{"formula": "Mn-for-Si substitution at the (112)[1-10] symmetric tilt grain boundary in MoSi2 with the C11b structure", "case": "areal solute density 1/0.82 nm⁻²", "xc": "RPBE", "remark": "not checked against measurements; the solute relaxes over 1 Å off that site", "segregation energy from a substitutional site in bulk MoSi2 (negative if bound) (most stable site) [eV]": -0.74}